{"compound": "silver orthomolybdate", "space_group": "#62", "system": "(010) slab, slab: large", "method": "DFT-r2SCAN", "CO adsorption energy (r2SCAN) [eV]": -0.68}
{"compound": "Li3Hf6N8", "space_group": "P-3m1", "system": "(0001) surface, slab: large", "method": "DFT-r2SCAN", "CO adsorption energy (r2SCAN) [eV]": -0.38}